We ran PBEsol with a finer k-mesh on r²SCAN+rVV10 geometries on a shorted capacitor of polar (Pca21) Hf0.5Zr0.5O2 (111) between Pt(111) electrodes (6 cation planes thick, ordered alloy, fcc Pt strained to fit the film, abrupt single-domain model, polarization counted from cubic fluorite, with 1/2 H added for each outermost cation at its top interface, polarized toward the top interface) (remark: not checked against measurements; an electrode reconstructed; an electrode reconstructed in the reference capacitor; includes any change in the interface's reconstruction) and found that its energy change from the stoichiometric interface (relative to H2 at 0 K, uncorrected) is -0.28 eV per H added.
We ran PBEsol with a finer k-mesh on r²SCAN+rVV10 geometries on the TiN/o-Hf0.5Zr0.5O2/TiN stack in short circuit ((001)-oriented Pca2_1 film, N-terminated (111) electrodes) (t = 8 cation layers, ordered alloy, B1 TiN strain-matched to the film, abrupt monodomain model, P = 0 for cubic fluorite, 1/2 excess H per outermost cation at the top interface, P pointing from top to bottom) (remark: not checked against measurements; an electrode reconstructed; an electrode reconstructed in the reference capacitor; includes any change in the interface's reconstruction) and found that its energy change from the stoichiometric interface (relative to H2 at 0 K, uncorrected) is -1.33 eV per H added.